Compound & Case & Theory & Remark & Free-surface segregation energy from a substitutional site in bulk MoSi2 (negative if bound) (solute on the MoSi2 fracture surface) [eV] \\
\hline
S substituted for Mo at the coincidence interface of tetragonal MoSi$_{2}$(110) and the TiN(001) surface & one solute atom per 1.06 nm², with TiN strained 2.7% and -3.8% to fit a 6:12 surface-cell match at 1.7° rotation & r2SCAN meta-GGA & not checked against measurements; an idealized interface, with no sites tried inside the TiN & -5.95 \\
tetragonal MoSi$_{2}$(110) ∥ Ru(0001) coincidence interface with C on an Si site & solute coverage 1 atom per 1.24 nm², 7:19 coincidence cell, 4.2° rotation, Ru strained 1.6% and 1.3% & r2SCAN meta-GGA & not checked against measurements; an idealized interface, with no sites tried inside the Ru; the conductor would break within itself first & -1.58 \\